Calculated properties

dried a-SiO2 with strained, exposed Si atoms and 1.4 free OH groups per nm², F atom (in CF2; bonded to C; one of 2 alike) of reacted CF2 (inserted into a surface Si-O bond), areal coverage of 0.69 per square nanometer / HSE06 ΔSCF on r2SCAN+rVV10 geometries (remark: its lab check passed, but had no case like this; one small patch, and a learned potential made the glass; the surface is metastable, as it has a lower form; other products may be lower) / core-level F 1s binding energy (from the vacuum level of the adsorbate-free surface, calibrated to one measured line) 692.84 eV